Calculated properties

BaThN2 (P63/mmc), temperature: 300 / Boltzmann equation in PBEsol / average κ$_L$ (PBEsol, 300 K) 4.34 W/(m K)
ScGaO$_3$ (R3c), temperature: 300 / Boltzmann equation in PBEsol / average κ$_L$ (PBEsol, 300 K) 9.27 W/(m K)
RaThN$_2$ (P6$_3$/mmc), temperature: 300 / Boltzmann equation in PBEsol / average κ$_L$ (PBEsol, 300 K) 3.25 W/(m K)
CeThO4 (R-3m), temperature: 300 / Boltzmann equation in PBEsol / average κ$_L$ (PBEsol, 300 K) 10.7 W/(m K)
cadmium germanium nitride (CdGeN$_2$) (I$\bar{4}$2d), temperature: 300 / Boltzmann equation in PBEsol / average κ$_L$ (PBEsol, 300 K) 27.4 W/(m K)
2H-YCuO$_2$ / Boltzmann equation in PBEsol / average κ$_L$ (PBEsol, 300 K) 17.55 W/(m K)
K3GaP2 (Ibam), temperature: 300 / Boltzmann equation in PBEsol / average κ$_L$ (PBEsol, 300 K) 1.12 W/(m K)
half-Heusler TaRuSb / Boltzmann equation in PBEsol / average κ$_L$ (PBEsol, 300 K) 22.0 W/(m K)